First-principles data

crystal, case, theory, remark, result
P substituting for Si at the NiSi2(001)/Si(001) interface, 1.69 × 10¹⁴ atoms per square centimeter, r2SCAN meta-GGA, an idealized interface; this method failed its lab check, "energy relative to the main interface site (in place of Si, in the interior of NiSi2) 0.66 eV"
MgAg on AlN(0001), -, r2SCAN meta-GGA, -, interface energy 1.84 J/m²
SrCaSi(001)/Nb2O5(100), -, r2SCAN+rVV10, -, work of separation 1.56 J/m²; shortest distance across 2.29 Å; interface dipole -2.45 eV
In(101) coating on O-terminated PtCoO2(0001), -, r2SCAN+rVV10, this method failed its lab check, work of separation 2.72 J/m²; work of adhesion (at most twice the metal's surface energy) 1.03 J/m²; contact angle 0 degrees
PtSi/AlAs(001) contact, -, r2SCAN with HSE06 band edges, this method failed a lab check: a barrier's change between two contacts on one III–V crystal; this method failed a lab check: a barrier's change between two nitrides or other such compounds on Si or Ge, electron barrier 0.97 eV; hole barrier 1.02 eV
Hf0.5Zr0.5O1.71N0.19/4H-SiC heterojunction, -, r2SCAN with hybrid band edges, a learned potential made the glass; this method failed a lab check: barrier for electrons, electron barrier 0.211 eV
Cr(110)/HfMo2(110), -, r2SCAN+rVV10, -, work of separation 4.30 J/m²; shortest distance across 2.60 Å; contact potential 0.32 eV
Ag(001) coating on CdF2(111), -, r2SCAN+rVV10 with HSE06 band edges, -, electron barrier 0.41 eV
Ga0.9Zr0.1O1.55/1L-WS2 heterojunction, -, r2SCAN with hybrid band edges, a learned potential made the glass; this method failed its lab check, electron barrier -0.029 eV; hole barrier 2.863 eV
substitutional In impurity (Ge or Si site) at the Si0.75Ge0.25-on-Si(110) interface, 1.19 × 10¹⁴ atoms per square centimeter, r2SCAN meta-GGA, the alloy is an ordered stand-in, "energy relative to the main interface site (in place of Si, in the second atomic layer of Si0.75Ge0.25) 0.00 eV; energy relative to the main interface site (in place of Ge, in the interior of Si0.75Ge0.25) 0.03 eV; energy relative to the main interface site (in place of Si, in the interior of Si0.75Ge0.25) -0.02 eV"
"Al2O3 with a crystalline Mo3W overlayer, interfacial oxygen 2 nm⁻²", -, r2SCAN meta-GGA, a learned potential made the glass, work function of the parted electrode 4.768 eV; unrelaxed work of separation 2.048 J/m²
Sr0.6Sc0.4O1.2/4H-SiC heterojunction, -, r2SCAN with hybrid band edges, a learned potential made the glass, hole barrier 1.704 eV
Li(111)/NiSi2(111), -, r2SCAN+rVV10, -, work of separation 2.21 J/m²; shortest distance across 2.43 Å; contact potential -1.77 eV
Nb2O5(100)/AlSb(110) junction, -, r2SCAN+rVV10 with HSE06 band edges, -, valence offset (film less substrate) -3.40 eV; conduction offset (film less substrate) -0.85 eV
MgAl2O4(110)/orthorhombic SrZrO3(001), -, r2SCAN+rVV10, -, work of separation 2.85 J/m²; shortest distance across 1.82 Å; interface dipole 0.58 eV
"LaSi/Si(001) contact, with segregated Li", -, r2SCAN with HSE06 band edges, this method failed its lab check, electron barrier 0.27 eV; hole barrier 0.85 eV